Computed values

Hf$_{2}$TiC$_{3}$ (space group P2/m) | PBEsol | computed VBM–CBM gap: 0.00 eV